## (100)-oriented orthorhombic In4Au3Sb2 surface (Immm, orthorhombic), 9.3 Å slab
HISS results
calculated E_gap: 0.00 eV

## (010)-oriented orthorhombic IrAsTe surface (Pca2_1, orthorhombic), 12.3 Å slab
r²SCAN results
CBM depth below vacuum: 4.44 eV

## rhombohedral Pt2CoIrLa6 (R3, rhombohedral), neutral Pt_i center, relative to the pure elements, supercell of 30 atoms
GGA-PBEsol results
defect formation energy: -1.70 eV

## trigonal CrMgRbBr6 (P312, trigonal)
GGA-PBEsol results
remark: without LO-TO splitting
maximum zone-center phonon frequency (no LO-TO splitting): 293 cm^-1